First-principles data

## CsMnHfS3 [#63]
r²SCAN results
site moments (Mn): 3.70 μB
site moments (Hf): -0.19 μB